The (001) surface of ZrCd (P4/nmm) was studied in BEEF-vdW, on RPBE's structures, where its adsorption energy of O by BEEF-vdW equals -0.07 eV.
A (213̄0)-oriented surface of Zr₅In₃Si (P6₃/mcm) was studied in r2SCAN+rVV10, where its surface energy equals 1.83 J/m².
Within r2SCAN, CePd₅As (P4/mmm) is found to have a volume of 17.4 Å³ per atom.
Er2Mn2O7 (Fd-3m) was studied in r2SCAN, where its shear modulus equals 126 GPa and its Young's modulus equals 319 GPa.